Calculated properties

| Compound | Symmetry | System | Theory | Remark | Result |
|---|---|---|---|---|---|
| the aqueous cleavage of the Si-O bond of SiH(GeH3)2-OH (a cluster model of SiGe) by HF2⁻ | - | 3 further explicit waters, etchant at 1 mol/L, associative path | ωB97M-V/SMD//B3LYP-D4 | this method missed its lab check | overall free-energy barrier ΔG‡ (25 °C, largest climb from the reactants or any earlier minimum) 52.2 kJ mol⁻¹; log10 of the pseudo-first-order Eyring rate constant per bond in s⁻¹ at 25 °C and 1 mol/L etchant 3.7; per-bond log_10(k_TST/L mol⁻¹ s⁻¹) at 25 °C in the dilute limit 3.7 |
| bixbyite In2O3 | Ia-3 | C on O's site next to Ti on In's site, charge +2, spin 1/2, on the In site with 6 O at a mean 2.19 Å, about C1 symmetry, nucleus: In with 5 O at 2.16 to 2.20 Å and 1 C at 2.40 Å, 2.4 Å from the atom with the most spin | HSE06 hybrid DFT | - | ¹¹⁵In nuclear quadrupole coupling constant 119 MHz; η 0.37; spin-up minus spin-down electron count in the atom's Voronoi cell 0.045 electrons; Ns↑ − Ns↓ in the atom's PAW sphere 0.015 electrons; p-orbital spin population in the atom's PAW sphere 0.019 electrons; Nd↑ − Nd↓ in the atom's PAW sphere 0.009 electrons |
| cleavage of SiCl4* into SiCl3* and Cl* on CsCl-structured RuSi(110) with Ru/Si termination and 12.3 preadsorbed F per nm² | - | A = 0.97 nm² | harmonic transition-state theory on rev-vdW-DF2 | this method missed its lab check on clean surfaces' barriers; the layer has a lower arrangement that the search missed; the surface itself rearranges; counts from the reactant's rearranged layer; the top may be too high, as its layer is in a higher form than the reactant's; may include a further rebuilding of the surface; only an estimate, as no saddle converged; DFT didn't follow the whole path | log10 of the probability of reaction per impinging gas molecule at 300 °C, provided the layer does not block it -31.5 |
| Si(111), with one OH on each top Si atom | - | Cl atom (no bond to the surface; accepting 3 H bonds from O) of reacted ZrCl4 (split into Cl3Zr (on O) and Cl (with no bond to the surface)), coverage 0.87 per nm² | PBEsol ΔSCF on r2SCAN+rVV10 geometries | its lab check passed, but had no case like this; an idealized termination; other products may be lower | BE(Cl 2p3/2) relative to E_vac of the surface prior to adsorption (single-line experimental calibration) 202.17 eV |
| otherwise uncovered AlN(11-20) | - | reaction N2H4(g) + H* → N2H3* + H2(g) (exchange with a surface group; the molecule's H atom bonds to the surface group's H atom, and the rest of the molecule stays on the surface) at a surface Al atom, simulation cell of area 1.07 nm² | r2SCAN+rVV10 | - | vibrational zero-point contribution to the energy barrier from the adsorbed state -0.08 eV; ΔE_ZPE of the TS, referenced to infinitely separated reactants -0.04 eV; ΔE_ZPE for reactant adsorption before reaction 0.04 eV; zero-point vibrational energy (ZPVE) correction to the energy of reaction, from separated reactants to separated products -0.15 eV |
| clean monoclinic ZrO2(-111) slab | - | I atom (bonded to Hf, and to Zr of the surface; I-Hf 2.95 Å, I-surface Zr 3.06 Å) of intact adsorbed HfI4, adsorbed at an areal density of 0.75/nm² | r2SCAN+rVV10 | - | height along the surface normal, measured from the adsorbate-free slab's topmost heavy atom 1.6 Å |
| InAs | F-43m | fully relaxed (110)[1-10] shear deformation | r2SCAN meta-GGA | this method missed its lab check; another distortion may set in much earlier | τ_ideal (true shear stress, first peak) 4.66 GPa; τ_ideal/G 0.248 |
| fluorinated hexagonal La2O3(0001), with 15.0 F per nm² | - | band of the antisymmetric La-F stretch of F bonded to three La (mixed with the antisymmetric La-F stretch of F bonded to four La; La-F stretch of F bonded to three La; 4 modes per cell), simulation cell of 1.2 nm² | r2SCAN+rVV10 | such values missed their lab check in r2SCAN+rVV10; one of several forms of this termination; less sure, as it couples to atoms that were held | ω_harm (intensity-weighted mean) 319 cm^-1 |
| gaseous WOCl4(py) | - | name: tetrachlorooxo(pyridine)tungsten | G0W0@ωB97X-D3(BJ)//ωB97X-D3(BJ) | not checked against measurements | vertical ionization energy from occupied level 13 (counted from the HOMO, degenerate levels as one) 14.1 eV; vertical ionization energy from occupied level 14 (counted from the HOMO, degenerate levels as one) 14.3 eV; vertical ionization energy from occupied level 15 (counted from the HOMO, degenerate levels as one) 14.3 eV; vertical ionization energy from occupied level 16 (counted from the HOMO, degenerate levels as one) 14.8 eV; vertical ionization energy from occupied level 17 (counted from the HOMO, degenerate levels as one) 14.9 eV; vertical ionization energy from occupied level 18 (counted from the HOMO, degenerate levels as one) 15.5 eV |
| bare MgO(100) surface | - | surface Mg atom (bonded to 5 O, and to F of the adsorbate; 0.2 Å above the adsorbate-free surface's top heavy atom; one of 2 alike) beside reacted NF3 (split into FN (on Mg and O) and 2 × F (on Mg)), adsorbed at an areal density of 0.71/nm² | HSE06 ΔSCF on r2SCAN+rVV10 geometries | its lab check passed, but had no case like this; other products may be lower | XPS chemical shift of Mg 2p3/2 from the substrate component 0.62 eV |
| 4H-SiC | P63mc | B on Si's site next to vanadium (V, which isn't a vacancy) on Si's site, 4H polytype, charge 0, on the Si site with 4 C at 1.89 to 1.90 Å and the Si site with 4 C at 1.88 to 1.89 Å, atom: B with 4 C at 1.74 to 1.82 Å, part of the defect | HSE06 ΔSCF on r2SCAN geometries | such values missed their lab check, which had only other elements | B 1s XPS chemical shift vs. B on the Si site (q = -1) 0.57 eV |
| reactant adduct in the vapor-phase protolysis step Al(CH3)ClF + HF → AlClF2 + CH4 | - | singlet state | PW6B95-D3(BJ)//ωB97X-D3(BJ) | not checked against measurements | H_rel (298 K, separated reactants as zero) -51.4 kJ mol⁻¹ |
| In-Zn-O in the amorphous phase (In:Zn at. ratio 2:1) | - | O atom (bonded to 2 In and 2 Zn; 3.74 Å from the defect) at an O vacancy holding one H (charge -1; as H on metal; the missing O was bonded to 3 In; nearest metals In at 1.7 Å, In at 2.3 Å, In at 2.5 Å, In at 3.0 Å and In at 3.0 Å) | LAK on r2SCAN geometries | such values missed their lab check; a learned potential made the glass; the structure isn't a minimum in HSE06; it may ionize in a larger cell; metals trap two of the electrons, and in HSE06 such forms are almost never as stable as charge +1 | ¹⁷O NMR quadrupolar coupling parameter C_Q 3.49 MHz |
| clean Ru(0001) | - | ordered monolayer of the amine C10H6F17N (R-NH2 → RNH2*, R = 1H,1H,2H,2H-perfluorodecyl), areal density 2.65 nm⁻², 1-molecule supercell | optB88-vdW on rev-vdW-DF2 geometries | not checked against measurements | average reaction energy per adsorbate (uncoated surface and gas as reference, negative = favourable) -2.40 eV |
| monoclinic HfO2 | P21/c | Mg on Hf's site next to Ti on Hf's site, charge -1, spin 1/2, about C1 symmetry, nucleus: Hf with 7 O at 2.05 to 2.23 Å, 2.23 Å from the atom with the most spin | HSE06 hybrid DFT | this charge is never the stable one; the isotropic part lacks core polarization | hafnium-177 hyperfine interaction tensor eigenvalue closest to zero -16.1 MHz; intermediate-magnitude principal value of the ¹⁷⁷Hf hyperfine tensor -16.9 MHz; principal component of A(¹⁷⁷Hf) with the largest absolute value -18.2 MHz |
| single Au atom adsorbed on the Cu(111) surface at a biaxial tensile strain of 3% | - | - | r2SCAN+rVV10 | - | adatom–Cu bond length (shortest) at the most stable site 2.50 Å; vertical distance above the outermost atom of the clean surface, at the minimum-energy site 1.95 Å; Bader charge in the most favourable adsorption site -0.36 e; magnitude of the Hirshfeld atomic spin population N↑ − N↓ of the adatom at the minimum-energy site 0.00 μ_B; energy of the hcp hollow relative to the fcc hollow 0.024 eV |
| amorphous 2:1:2 indium-gallium-zinc oxide | - | O atom (bonded to 1 In, 1 Ga and 2 Zn; to 1 In and 2 Zn without the defect; 3.92 Å from the defect) at an O vacancy holding one H (charge -1; as H on metal; the missing O was bonded to 1 Ga and 3 Zn; nearest metals Zn at 1.7 Å, Ga at 2.1 Å, Zn at 2.5 Å, Zn at 2.8 Å and In at 2.8 Å) | HSE06 on r2SCAN geometries | such values missed their lab check; a learned potential made the glass; it may ionize in a larger cell; metals trap two of the electrons, and in HSE06 such forms are almost never as stable as charge +1 | ¹⁷O NMR quadrupolar coupling parameter C_Q 1.84 MHz |
| exchange reaction GaH2(CH3)(g) + SiH4(g) → GaH3(g) + SiH3CH3(g) | - | - | ωB97X-D3(BJ) | - | entropy of reaction at 298 K and 1 bar -11.4 J/(mol K); ΣZPE(products) − ΣZPE(reactants) 0.7 kJ mol⁻¹ |
| the reaction TiCpCl3* → Ti(cyclo[CCHCHCHCH])Cl3* + H* on Al-terminated Al3Ti(110) precovered with 2.9 CH3CH(CH2)CH3 per nm² | - | 1.4 nm² cell | harmonic transition-state theory on r2SCAN+rVV10//rev-vdW-DF2 | the same calculation in rev-vdW-DF2 missed its lab check on clean surfaces' barriers; the program warned about an electronic state; the layer rearranges into a higher form than its reference, and a lower one may exist; the search may have missed a lower arrangement of the layer; may be too fast, as any rise to the separated fragments isn't counted | log10 of the rate constant of the forward reaction in s⁻¹ at 200 °C 2.8; log10 of the rate constant of the forward reaction in s⁻¹ at 300 °C 4.4; log10 of the rate constant of the forward reaction in s⁻¹ at 400 °C 5.5 |
| gas-phase ligand exchange Rh(Me-amd)(CO)2 + Zn(C2H5)2 → Rh(C2H5)(CO)2 + Zn(Me-amd)(C2H5) | - | Me-amd: N,N'-dimethylacetamidinate | transition-state theory with Eckart tunneling on PBE0-D3(BJ)//ωB97X-D3(BJ) | not checked against measurements; overstated, as the saddle lies below the reactants | log10 rate constant (cm3 molecule-1 s-1, 100 °C, high-P limit) -16.7; log10 rate constant (cm3 molecule-1 s-1, 200 °C, high-P limit) -16.7; log10 rate constant (cm3 molecule-1 s-1, 300 °C, high-P limit) -16.6; log10 rate constant (cm3 molecule-1 s-1, 400 °C, high-P limit) -16.5 |
| an extra F atom in amorphous Ru72B28 | - | mean over cells, at the highest saddle of the easiest endless path | r2SCAN meta-GGA | a learned potential made the glass | shortest F–host distance 2.00 Å; CN of F 5.3 |
| amorphous In-Ga-Zn oxide (In:Ga:Zn = 1:4:1) | - | Ga atom (bonded to 5 O; 2.80 Å from the defect) at interstitial H (charge +1; as a hydroxyl; nearest metals Ga at 2.5 Å, Ga at 2.5 Å, Ga at 2.8 Å, Ga at 2.8 Å and In at 3.0 Å) | r2SCAN meta-GGA | such values missed their lab check; a learned potential made the glass | ⁷¹Ga NMR quadrupolar coupling parameter C_Q -9.4 MHz; quadrupole asymmetry parameter η 0.57 |
| an O vacancy near the interface of HfSiO4 on Si(001) | - | 7.1 Å into the amorphous HfSiO4 from interface 1, the upper (001) face of Si against HfSiO4, at a site bonded to 2 Hf + 1 Si | HSE06 hybrid DFT | one site in one model; shallow levels aren't counted; a nearby site is lower; a lower state of another sort isn't counted; a lower structure may be missing | stable defect charge at EF − EV = 0, with EV that of Si 2 e; stable charge state with the Fermi level at the conduction band minimum of Si 0.00 e |
| tetragonal BaTiO3 | P4mm | Ir on Ba's site | DD-RSH-CAM | the perfect host is probably unstable at 0 K; this charge state isn't settled | shortest Ir–O bond length, q = +5 1.74 Å; Ir off-site displacement, q = +5 1.03 Å; shortest Ir–O bond length, q = +4 1.70 Å; Ir off-site displacement, q = +4 0.98 Å; shortest Ir–O bond length, q = +3 1.90 Å; Ir off-site displacement, q = +3 0.97 Å |
| the third transition state in the aqueous cleavage of the Si-O bond of Si(CH3)2(OH)-OH (a cluster model of a low-k organosilicate) by water | - | 3 further explicit waters, in pure water, associative path; at this point: H transfer | B3LYP-D4/C-PCM | - | interatomic distance r(Si-O) for the bond to the departing group 1.830 Å; imaginary frequency (absolute value) 547 cm^-1 |
| amorphous La2Si2O7 | - | reaction Si-O + H2 → Si-H + H-O of one molecule with one Si-O bond, at one 1.63 Å bond picked for a low transition state, with the attacked Si bonded to 4 O, and the leaving O to 1 Si and 2 La at angles of 99° and 124° to the bond | r2SCAN+rVV10 | barely checked against measurements; a learned potential made the glass; other bonds change too; probably about 0.2 eV too low, to judge by coupled cluster on molecules; the search is unsure in glasses with a metal; the highest of 2 saddles; includes a lasting rearrangement of the glass; a higher saddle may lie on the way | transition-state energy relative to the gas-phase molecule and pristine glass 1.56 eV |
| diamond-cubic Ge | Fd-3m | N on Ge's site next to N on Ge's site, in its lowest form at each charge | DD-r2SCAN | - | lowest principal value of the force dipole tensor at defect charge q = 0 (positive when it dilates the crystal) -27.2 eV; intermediate eigenvalue of the elastic dipole tensor in charge state 0 (positive for lattice expansion) -27.2 eV; largest principal value of the elastic dipole tensor in charge state 0 (positive for lattice expansion) 2.2 eV |
| H2O2(ads) → OOH(ads) + H(ads) on MeCp-covered Ir(111) (1.9 MeCp/nm²) | - | A = 1.61 nm² | optB88-vdW//rev-vdW-DF2 | the same calculation in rev-vdW-DF2 missed its lab check on clean surfaces' barriers; the clean surface's cell may differ in width | ΔEa,app (covered − clean), with gas-phase reference states -0.22 eV |
| sapphire (Al2O3) | - | nitrogen-hafnium pair (N_O–Hf_Al), energetically preferred configuration in each charge state | HSE06 hybrid DFT | the supercell may bias an open shell's anisotropy; not checked against measurements | ε(0/-1) − E_VBM at ΔV/V = -1.5% (hydrostatic) 7.535 eV; ε(0/-1) − E_VBM at ΔV/V = +1.5% (hydrostatic) 7.430 eV; (0/-1) charge transition level above the VBM at -2% biaxial strain in the (001) plane 7.572 eV; (0/-1) charge transition level above the VBM at +2% biaxial strain in the (001) plane 7.127 eV; Fermi level above EV at which the stable charge state changes between 0 and -1, for the lowest-energy defect orientation at -1% strain under uniaxial stress along [100] 7.474 eV; Fermi level above EV at which the stable charge state changes between 0 and -1, for the lowest-energy defect orientation at +1% strain under uniaxial stress along [100] 7.401 eV |
| a-TiO2 | - | reaction Ti-O + H2S → Ti-SH + H-O of one molecule with one Ti-O bond, for cleavage of one 2.08 Å bond chosen for its low transition- and final-state energies, with attack on Ti bound to 5 O and the leaving O bridging 2 Ti at 143° | r2SCAN+rVV10 | a learned potential made the glass; other bonds change too; includes a lasting rearrangement of the glass | ZPE correction to the energy of the unreacted molecule next to the bond (relative to the free gas and bare glass) 0.12 eV |
| gaseous ZrS2 | - | name: zirconium disulfide | binary-encounter-Bethe (BEB) theory on G0W0 levels//ωB97X-D3(BJ) | not checked against measurements | k_ion (Maxwellian electrons, kBT = 2 eV) 1.3e-15 m³/s; k_ion (Maxwellian electrons, kBT = 3 eV) 8.2e-15 m³/s; k_ion (Maxwellian electrons, kBT = 5 eV) 4e-14 m³/s; k_ion (Maxwellian electrons, kBT = 10 eV) 1.5e-13 m³/s |
| Y/Mo co-substituted Pca2₁ HfO2 (Y on 6.25% of cation sites, Mo on 3.12% of cation sites) | - | zero stress, single Hf29Y2MoO64 SQS, single domain, axis 1 ∥ long axis, axis 3 ∥ P (fluorite reference) | DFT (PBEsol) | not checked against measurements | piezoelectric strain constant d33 -2.1 pm/V; piezoelectric strain constant d31 -3.7 pm/V; piezoelectric strain constant d32 -2.1 pm/V; piezoelectric strain constant d15 -2.8 pm/V; piezoelectric strain constant d24 8.3 pm/V; effective piezoelectric coefficient d33,f of a clamped film along c -3.86 pm/V |